First-principles data

LiSr5Si2Bi (Pnma) by r2SCAN → calculated VBM–CBM gap 0.8 eV
CsLiTl2F6 (No. 216) by HSE06 → calculated VBM–CBM gap 4.5 eV
Cs2ScRe(CN)6 (No. 225), nonmagnetic calculation by r2SCAN → calculated VBM–CBM gap 2.1 eV
diiodine trioxide (I2O3) (No. 63) by r²SCAN+rVV10 → calculated VBM–CBM gap 0.8 eV
A15 Mo3Ga by PBE → calculated VBM–CBM gap 0.0 eV [experimental value: band gap 0 eV (A15, a metal, no gap)]
Mg2Sn2SbP3 (No. 5) by r²SCANh → calculated VBM–CBM gap 1.7 eV
GdAcO3 (No. 62) by r2SCAN → calculated VBM–CBM gap 4.7 eV
Pd3HgSn8 (No. 221) by r2SCAN → calculated VBM–CBM gap 0.0 eV